## Cu<sub>7</sub>MgAu<sub>6</sub> (Amm2)
DFT (PBEsol) results
energy of formation: -0.1 eV/atom